am-InGaZnO₄, Zn atom (neighbours O at 1.90, 1.99 and 1.99 Å; nearest metal Zn at 2.65 Å; 1.78 Å from the defect) at an O vacancy (charge +1; the missing O was bonded to 1 Ga and 3 Zn; nearest metals Zn at 1.8 Å, Zn at 1.9 Å, Zn at 2.6 Å, Ga at 3.0 Å and In at 3.4 Å) by r2SCAN meta-GGA (remark: a learned potential made the glass; this form is never the stable one in HSE06) → local s spin magnetization inside the PAW sphere 0.049 electrons, p-orbital spin population in the atom's PAW sphere 0.048 electrons, d contribution to the atomic spin moment inside the PAW sphere 0.010 electrons
non-crystalline In–Ga–Zn oxide with [In]:[Ga]:[Zn] = 1:3:2, Ga atom (neighbours O at 1.82, 1.84 and 1.86 Å; nearest metal Ga at 3.04 Å; 1.7 Å from the defect) at an O vacancy (charge +1; the missing O was bonded to 3 Ga; nearest metals Ga at 1.7 Å, Ga at 1.8 Å, Ga at 1.9 Å, Zn at 3.5 Å and Zn at 3.5 Å) by HSE06 on r2SCAN geometries (remark: a learned potential made the glass; this form is never the stable one in HSE06) → local s spin magnetization inside the PAW sphere 0.030 electrons, p-orbital spin population in the atom's PAW sphere 0.047 electrons, d contribution to the atomic spin moment inside the PAW sphere 0.015 electrons
In-Ga-O in the amorphous phase (In:Ga at. ratio 1:5), O atom (neighbours Ga at 1.82 Å (which has 4 O), Ga at 2.04 Å (4 O), Ga at 2.05 Å (4 O); 1.6 Å from the defect) at an O vacancy (charge +1; the missing O was bonded to 3 Ga; nearest metals Ga at 1.5 Å, Ga at 1.9 Å, Ga at 2.1 Å, Ga at 3.2 Å and Ga at 3.5 Å) by HSE06 on r2SCAN geometries (remark: a learned potential made the glass; this form is never the stable one in HSE06) → local s spin magnetization inside the PAW sphere 0.016 electrons, p-orbital spin population in the atom's PAW sphere 0.074 electrons
Ga-Zn-O in the amorphous phase (Ga:Zn at. ratio 5:1), Ga atom (neighbours O at 1.82, 1.83, 1.87 and 1.88 Å; nearest metal Ga at 2.97 Å; 4.37 Å from the defect) at an O vacancy (charge +1; the missing O was bonded to 3 Ga; nearest metals Ga at 1.8 Å, Ga at 1.9 Å, Ga at 2.9 Å, Zn at 3.7 Å and Ga at 3.7 Å) by LAK on r2SCAN geometries (remark: a learned potential made the glass; this form is never the stable one in HSE06) → local s spin magnetization inside the PAW sphere 0.003 electrons, p-orbital spin population in the atom's PAW sphere 0.003 electrons, d contribution to the atomic spin moment inside the PAW sphere 0.001 electrons